Computed values

According to DFT-r2SCAN, V5W2Cr (I4/mmm) has a g(E_F) of 1.07 per eV per atom.
According to DFT-r2SCAN, Ca7Mg (I4/mmm) has a g(E_F) of 1.08 per eV per atom.
At the DFT-r2SCAN level, CaPd2Pt3 (P6/mmm) shows a g(E_F) of 0.58 per eV per atom.
According to r²SCAN+rVV10, Na2CuAuTe2 (P-6m2) has a g(E_F) of 0.010 per eV per atom.